Rb2Pt3USe6 (space group Fmmm, No. 69) was studied in r²SCAN+rVV10, where its energy above the convex hull equals 0.0 meV per atom, its cohesive energy Ec equals 4.53 eV/atom, its ρ equals 7.47 g/cm^3 and its DFT+SOC formation energy equals -0.991 eV/atom.
Within r2SCAN meta-GGA, Hf2ON2 (space group P1, No. 1) is found to have an energy above the convex hull of 0.0 meV per atom, a cohesive energy Ec of 7.50 eV/atom, a ρ of 10.49 g/cm^3 and a DFT+SOC formation energy of -2.465 eV/atom.